{"formula": "gas-phase dissociative electron attachment e⁻ + IrMeCl3 → IrCl3 + CH3⁻", "xc": "r²SCAN-D4//ωB97X-D3(BJ)", "remark": "not checked against measurements", "0 K thermochemical threshold energy [eV]": 2.32}
{"formula": "gas-phase dissociative electron attachment e⁻ + MoCl4(NMe2) → MoCl3(NMe2)⁻ + Cl", "xc": "PBE0-D3(BJ)//ωB97X-D3(BJ)", "remark": "not checked against measurements", "0 K thermochemical threshold energy [eV]": 0.26}